Calculated properties

Hf hopping between interstitial positions in AlN (path: the lowest for long-range travel within one plane, charge +2) was studied in r²SCAN (remark: a rival form or path lies close; not checked against measurements), where its lowest principal value of the elastic dipole difference, saddle point minus orientation-averaged ground state (positive = expansive) equals -8.6 eV, its second-largest eigenvalue of the migration dipole tensor P_sad − ⟨Pgs⟩, ground state averaged over its orientations, positive sign for dilation equals 0.4 eV and its maximum eigenvalue of the elastic dipole difference P_saddle − ⟨Pgs⟩, with ⟨ ⟩ the average over orientations (positive = expansive) equals 8.6 eV.